compound & symmetry & method & V/N [Å³ per atom] \\
\hline
RbKNiAs$_2$ & #63 & DFT (PBE) & 29.0 \\